DFT results

unsupported (011) nanosheet comprising 8 cationic layers of orthorhombic Pca21-HfO$_2$, polar axis [001], replacements of 3 O by 2 N, 1 per side per 37 Å² cell by PBEsol on r2SCAN+rVV10 geometries (remark: not checked against measurements; includes the effect of the field from its faces' net charge; rough, as the bare film leaves this phase) → substitution energy relative to the bare film per 3 O replaced with 2 N, with NH$_3$ as reactant and H$_2$O as product (negative if favourable) 4.782 eV
3-layer stack of MoSi2N4 in AbBcBbA CaAbAaC AbBcBbA stacking, stacking notation starts at the bottom, capitals mark anions by LDA (remark: not checked against measurements) → computed band gap E$_g$ 1.57 eV
bare Ru(0001) surface versus a methylated amorphous SiO$_2$ surface used to model SiOCH, with 2.8 Si-CH$_3$ and 1.4 OH per nm², initial uptake of bis(ethylcyclopentadienyl)ruthenium after the inhibitor butylphosphonic acid (100 Pa; a layer with a one-molecule gap in each cell wherever it stays, which leaves SiOCH with none), precursor partial pressure 10 Pa by transition-state theory on r2SCAN+rVV10 (no better than guessing on published processes) (remark: this method missed its lab check on sticking probabilities; first steps on ideal surfaces, not a film's selectivity; one patch of a glass that a learned potential made; the slab may have a lower form; this approach missed its lab check on selectivity; uptake on Ru(0001) is rough; uptake on SiOCH may be too high) → log10 of the uptake selectivity for Ru(0001) over SiOCH (ratio of rates) at 250 °C 1.6
Si-O bond breaking by H$_3$PO$_4$(aq) in SiO$_2$ modeled as a Si(OH)$_3$-OSi(OH)$_3$ cluster, 3 additional explicit water molecules, 1 M etchant, associative mechanism, second alternative to the lowest pathway found by ωB97M-V/C-PCM//B3LYP-D4 (remark: this method missed its lab check) → effective activation Gibbs energy at 25 °C (maximum rise above the lowest preceding minimum, reactants included) 73.0 kJ mol⁻¹